Computed values

a-InGaZnO (In:Ga:Zn = 2:1:2), Zn atom (bonded to 5 O at 1.95 to 2.18 Å), quenched structure 2, no defects by r²SCAN with semicore states (remark: such values missed their lab check; a learned potential made the glass) -> quadrupole coupling C_Q of ⁶⁷Zn 6.0 MHz
[Fe(C<sub>3</sub>H<sub>7</sub>NO<sub>2</sub>)(OH)(H<sub>2</sub>O)<sub>4</sub>]²⁺ dissolved in water, octahedral, sextet, ligand bound by 1 carboxyl O, protonated at amine N; ligand, in any protonation state: L-alaninate by B3LYP-D4/C-PCM with 12 explicit outer waters -> mean bond length from Fe to the ligand's carboxyl O 2.065 Å, mean bond length from Fe to hydroxide 1.883 Å, mean bond length from Fe to water 2.095 Å, number of hydrogen bonds donated to the outer waters 9, number of hydrogen bonds accepted from the outer waters 3
wurtzite Al<sub>0.75</sub>Sc<sub>0.25</sub>N alloyed with Ga at 25% of the cation sites, fully relaxed, single Al<sub>24</sub>Sc<sub>12</sub>Ga<sub>12</sub>N<sub>48</sub> SQS by LDA -> lattice constant a 3.210 Å, lattice constant c 5.029 Å
dissociation of adsorbed Al(N(CH<sub>3</sub>)<sub>2</sub>)3F into adsorbed Al(N(CH<sub>3</sub>)<sub>2</sub>)3 and F on Al-terminated Al<sub>3</sub>Ta(110) by RPBE//rev-vdW-DF2 -> activation barrier from the adsorbed reactant 0.42 eV
a-InGaZnO (In:Ga:Zn = 1:2:1), Zn atom (neighbours O at 1.88, 1.99, 2.05 and 2.10 Å; nearest metal Ga at 2.92 Å; 3.76 Å from the defect) at interstitial H (charge +1; as a hydroxyl; nearest metals Ga at 2.4 Å, Ga at 2.4 Å, Ga at 2.7 Å, Ga at 2.8 Å and Ga at 3.2 Å) by LAK on r²SCAN geometries (remark: such values missed their lab check; a learned potential made the glass; includes a lasting rearrangement of the glass) -> quadrupole coupling C_Q of ⁶⁷Zn -22.8 MHz, field-gradient asymmetry η 0.82
rutile SnO<sub>2</sub>, (V<sub>Sn</sub>–F<sub>O</sub>) defect complex, charge -2, spin 1/2, about C1 symmetry, nucleus: Sn with 6 O at 1.97 to 2.10 Å, 5.05 Å from the atom with the most spin by r²SCAN on HSE06 geometries (remark: the isotropic part lacks core polarization) -> isotropic ¹¹⁹Sn hyperfine coupling a 26.1 MHz, axial ¹¹⁹Sn hyperfine coupling b (A∥ = a + 2b) -1.12 MHz
hydroxylated m-ZrO<sub>2</sub>(-111) at a bridging OH coverage of 4.5 nm⁻², C atom (in C3H7Cl2Si; bonded to 3 H and C) of reacted Si(nPr)Cl3 (split into C3H7Cl2Si (on O and Zr) and Cl (on Zr)), 0.75 nm⁻² coverage by HSE06 ΔSCF on r²SCAN+rVV10 geometries (remark: its lab check passed, but had no case like this; other products may be lower) -> core-level C 1s binding energy (from the vacuum level of the adsorbate-free surface, calibrated to one measured line) 289.21 eV
polar orthorhombic HfO<sub>2</sub> in Pca2<sub>1</sub>, Ar<sub>i</sub> by r²SCAN with HSE06 band edges (remark: the carriers may be the host's own; a lower state may be missing; a charge may not be stable) -> highest stable charge 4 e
bare NiAl(110), Cl atom (in Cl2Ga; bonded to Ga, and to Al of the surface) of reacted GaCl3 (split into Cl2Ga (on Al and Ni) and Cl (on Al and Ni)), coverage 1.08 per nm² by r²SCAN+rVV10 (remark: other products may be lower) -> bond length Cl-Ga 2.34 Å, bond length Cl-Al (to the surface) 2.42 Å, height above the adsorbate-free surface's top heavy atom 2.6 Å
gaseous Si(nBu)Cl3, name: butyltrichlorosilane by ωB97M-V//ωB97X-D3(BJ) -> adiabatic electron affinity 0.26 eV
a-InGaZnO<sub>4</sub> with a surface OH coverage of 6.9 per nm², reaction [C6H6N]* + MoO2Cl2 → Cl* + [C6H6N]MoO2Cl at a full inhibitor layer of aniline (bound by aniline + OH* → C6H6N* + H2O; 4.3 per nm²), A = 1.16 nm² per cell by r²SCAN+rVV10 (remark: not checked against measurements; from a constrained structure, not a true saddle; one patch of a glass that a learned potential made; the slab has a lower form) -> transition-state energy (relative to the separated reactants) 0.05 eV, activation barrier (from the adsorbed state) 0.68 eV
Si, (Fe<sub>i</sub>–Ge<sub>Si</sub>) defect complex, charge +1, spin 3/2, about Cs symmetry, nucleus: Si with 4 Si at 2.33 to 2.35 Å, 4.8 Å from the atom with the most spin by DD-PBE0 on HSE06 geometries (remark: the isotropic part lacks core polarization) -> isotropic ²⁹Si hyperfine coupling a -4.91 MHz, axial ²⁹Si hyperfine coupling b (A∥ = a + 2b) -1.69 MHz
the reaction Mo(NH2)(Cp)* → MoCp(NH)* + H* on Mo/N-terminated β-Mo2N(001) by optB88-vdW//rev-vdW-DF2 (remark: the same calculation in rev-vdW-DF2 missed its lab check) -> activation barrier from the adsorbed reactant 1.00 eV
[Cu(NH<sub>2</sub>OH)(OH)]⁰(aq), linear, singlet, ligand bound by 1 amine N, protonated at O on N; ligand, in any protonation state: hydroxylamine by B3LYP-D4/C-PCM with no outer waters -> O-H bond length of the most positive H 0.971 Å, zero-point energy 143.5 kJ/mol, coordination number of Cu 2
4H-SiC, Fe<sub>Si</sub>, 4H polytype, charge -1, spin 5/2, on the hexagonal site of Si, about C3v symmetry, nucleus: Si with 4 C at 1.85 to 1.89 Å, 3.09 Å from the atom with the most spin, mean of 3 alike by r²SCAN on HSE06 geometries -> net spin on the atom (in its Voronoi cell) 0.023 electrons
a-InGaZnO (In:Ga:Zn = 2:1:1), Zn atom (bonded to 4 O; 3.83 Å from the defect) at interstitial H (charge +1; as a hydroxyl; nearest metals Ga at 2.5 Å, Zn at 2.6 Å, In at 2.7 Å, Zn at 2.8 Å and In at 3.0 Å) by r²SCAN (remark: such values missed their lab check; a learned potential made the glass; includes a lasting rearrangement of the glass) -> quadrupole coupling C_Q of ⁶⁷Zn -14.9 MHz, field-gradient asymmetry η 0.66
bare Ru(0001), surface Ru atom (bonded to 9 Ru, and to In of the adsorbate; level with the adsorbate-free surface's top heavy atom; one of 3 alike) beside the adsorbed product of the step InMe3 → InMe2* + Me*, coverage 0.99 per nm² by r²SCAN on r²SCAN+rVV10 geometries (remark: the product may have lower forms) -> Bader charge of Ru (ground state) -0.11 e, Bader charge of Ru (with the core hole, counting its charge) -0.38 e
bare W(110), reaction Mo(MeCp)(CO)2(NO) → O* + C8H7MoNO2* (Mo(MeCp)(CO)2(NO) = dicarbonyl(methylcyclopentadienyl)(nitrosyl)molybdenum) at a full inhibitor layer of bis(dimethylamino)dimethylsilane (bound by SiMe2(NMe2)2 → SiC4H12N* + C2H6N*; 1.3 per nm²), less one molecule per cell,, 1.48 nm² cell, gas at 10 Pa by transition-state theory on optB88-vdW//r²SCAN+rVV10 (remark: not checked against measurements; an upper limit; with estimated vibrations) -> log10 of the reaction probability per collision (250 °C) 0.0
the gas-phase reaction SiH3(CH2SiMe3) → SiH3 + CH2SiMe3 by CCSD(T)//PBE0-D3(BJ) -> bond dissociation enthalpy at 298 K 365.9 kJ/mol
clean (111) surface of copper, reaction BuSH → SH* + C4H9* (BuSH = butanethiol), A = 0.88 nm² per cell by rev-vdW-DF2//r²SCAN+rVV10 (remark: not checked against measurements) -> reaction energy (from the separated reactants to the adsorbed products, with the surface annealed) -0.78 eV
interstitial F at the Σ5 (210)[001] symmetric tilt grain boundary in L12 Al3Sc, one solute atom per 1.12 nm² by r²SCAN (remark: not checked against measurements) -> Rice-Wang change in the work of separation per solute atom (negative if embrittling) (solute at its most stable site on either fracture surface) -1.59 eV, change in the work of separation per area (solute at its most stable site on either fracture surface) -0.23 J/m², free-surface segregation energy from an interstitial site in bulk Al3Sc (negative if bound) (solute at its most stable site on either fracture surface) -2.67 eV
Mo(NtBu)2(NMe2)2 adsorbed on amorphous SiO2 with 4.1 Si-CH3 per nm², undissociated, 0.34 molecules/nm² by RPBE-D3//r²SCAN+rVV10 (remark: not checked against measurements; one small patch, and a learned potential made the glass) -> adsorption energy (negative if bound) -0.93 eV
transformation of CH<sub>3</sub>C(O)OOH plus Si(OH)<sub>3</sub>(SnH<sub>3</sub>) into CH<sub>3</sub>COOH plus Si(OH)<sub>3</sub>(OSnH<sub>3</sub>) under aqueous conditions, undissociated solutes at 1 mol L⁻¹ in pure water, no explicit solvent molecules by ωB97M-V/SMD//B3LYP-D4 (remark: checked against only a few measurements) -> Gibbs energy of reaction at 25 °C -472.6 kJ/mol, electronic energy of reaction -480.1 kJ/mol
rhombohedral lead zirconium titanium oxide (Pb<sub>2</sub>ZrTiO<sub>6</sub>) in R3m, Ge<sub>Pb</sub>, substitutional site 3a, coordination number 9 with O ligands, mean bond length at the site 2.77 Å by HSE (remark: this charge state isn't settled) -> distance from the Ge atom to its nearest neighbour, O (charge +2) 1.79 Å, displacement of the Ge atom from the lattice site (charge +2) 1.55 Å, distance from the Ge atom to its nearest neighbour, O (charge 0) 1.93 Å, displacement of the Ge atom from the lattice site (charge 0) 0.53 Å
pristine RuAl (110) facet, C atom (bonded to 3 H and N; one of 6 alike) of intact adsorbed Sn(NMe2)4, 1.00 nm⁻² coverage by PBEsol ΔSCF on r²SCAN+rVV10 geometries (remark: not checked against measurements; partly dissociated, with a bond stretched by over 18%; at best metastable, as a reacted form is lower) -> core-level C 1s binding-energy shift (relative to C bonded to 3 H and N in gaseous Sn(NMe2)4, after adding the adsorbate-free surface's work function) -1.09 eV
the aqueous cleavage of the Si-N bond of Si(NH2)2F-NHSiH3 (a cluster model of silicon nitride) by OH⁻, 2 further explicit waters, etchant at 1 mol/L, associative path by DLPNO-CCSD(T)/CBS//B3LYP-D4 plus ωB97M-V/SMD solvation (remark: this method missed its lab check) -> Gibbs energy of the product complex relative to the separated reactants (25 °C) -35.6 kJ/mol
gas-phase dissociative ionization e⁻ + PH2(NHMe) → PH(NHMe)⁺ + H + 2 e⁻ by B2GP-PLYP-D3(BJ)//ωB97X-D3(BJ) (remark: not checked against measurements) -> thermochemical threshold energy at 0 K 10.03 eV
isolated neutral Cu–Hf diatomic system, zero of energy at infinitely separated atoms, lowest electronic state obtained by scalar-relativistic MP2 (remark: not checked against measurements) -> interaction energy (0.35 Å apart) 7440.3 eV, interaction energy (0.8 Å apart) 400.7 eV, interaction energy (0.9 Å apart) 233.0 eV
clean (110) surface of molybdenum, MoO2Cl2 adsorbed on a full inhibitor layer of acetylacetone (enol) (bound by Hacac → C5H7O2* + ½ H2; 3.3 per nm²), A = 1.54 nm², P = 10 Pa by transition-state theory on rev-vdW-DF2//r²SCAN+rVV10 (remark: not checked against measurements; the adsorbed precursor is ionized, so this holds only at about one per cell; with estimated vibrations) -> log10 of the equilibrium fractional coverage by the intact molecule, ignoring reactions (400 °C) -8.4
dissociative electron ionisation of an isolated CoI(CO)<sub>3</sub> molecule giving neutral Co(CO)<sub>3</sub>, I⁺ and 2 outgoing electrons by ωB97M-V//ωB97X-D3(BJ) (remark: not checked against measurements; includes a large, rough spin-orbit shift; a ground state's spin is unsure) -> thermochemical threshold energy at 0 K 12.78 eV
AlN(0001), with NH2 on three in four of the top Al atoms and NH3 on the rest, reaction N-H* + Ru(EtCp)(NC4H4) → N-Ru(EtCp)* + pyrrole (Ru(EtCp)(NC4H4) = (ethylcyclopentadienyl)(pyrrolyl)ruthenium), 1.00 nm² cell, gas at 10 Pa by transition-state theory on HSE06-D3(BJ)//r²SCAN+rVV10 (remark: not checked against measurements; other bonds change too; the polar slab has an unscreened field) -> Arrhenius activation energy of desorption of the gaseous product (250 °C) 0.47 eV, log10 of the rate constant of desorption of the gaseous product in s⁻¹ (250 °C) 11.3
elementary step O<sub>2</sub>* → 2O* on Ir(111) in the presence of 3.1 acac* per nm², 1.61 nm² cell, acac: acetylacetonate by RPBE//rev-vdW-DF2 (remark: the layer rearranges into a lower form than its reference; the layer has a lower arrangement that the search missed; the barrier may be far too high, as the path may not begin at the reactant's lowest pose; counts from the reactant's rearranged layer; the top may be too high, as its layer is in a higher form than the reactant's; the search may have missed a lower arrangement of the layer) -> reverse activation barrier from the separately adsorbed products 2.18 eV